Calculated properties

At the mBEEF level, Mg2LaInSi (I4mm) (remark: doubtful: it includes the strain energy of another functional's geometry) shows a heat of formation of -0.4 eV/atom. At the r2SCAN level, Te substituting for Sb in GaAlSb2 (C222) (6.25% Te) shows a lattice parameter a of 3.189 Å, a b-axis lattice constant of 7.684 Å, a c of 7.732 Å, a mean dopant–neighbour distance over the 6 closest atoms of 3.043 Å and a relative variation of the volume per atom of 0.878 %.